According to HSE06 ΔSCF on r2SCAN geometries, an O atom (neighbours In at 2.07 Å (which has 5 O), In at 2.13 Å (6 O), In at 2.15 Å (6 O), In at 2.54 Å (4 O); 3.6 Å from the defect) at an O vacancy holding one H (charge -1; as H on metal; the missing O was bonded to 1 In and 2 Ga; nearest metals Ga at 1.7 Å, In at 1.8 Å, Ga at 2.1 Å, Ga at 3.0 Å and Ga at 3.5 Å) in a-InGaZnO (In:Ga:Zn = 2:3:1) (remark: not checked against measurements; a learned potential made the glass; the structure isn't a minimum in HSE06; metals trap two of the electrons, and in HSE06 such forms are almost never as stable as charge +1; includes a lasting rearrangement of the glass; without the cell's charged background, about 0.2 eV higher per unit of positive charge) has a core-level O 1s binding-energy shift (relative to its element's mean in the defect-free film) of -0.61 eV. At the PBEsol ΔSCF on HSE06+D3(BJ) geometries level, an O atom (bonded to 2 Hf at 1.96 Å with an angle of 138°; 3.0 Å from the defect's centre; 1.7 Å into the amorphous HfO2 from the interface) at an O dangling bond (backed by one Hf) with F in place of the O (charge 0; 1.5 Å into the amorphous HfO2 from the interface) in a stack of amorphous HfO2 on single-layer WS2 (remark: atoms' shifts narrowly missed their lab check; one small model of the interface) shows a core-level O 1s binding-energy shift (relative to the same atom without the defect) of -0.23 eV, an initial-state part of the O 1s shift (relative to the same atom without the defect) of -0.25 eV and a final-state (screening) part of the O 1s shift (relative to the same atom without the defect) of 0.02 eV.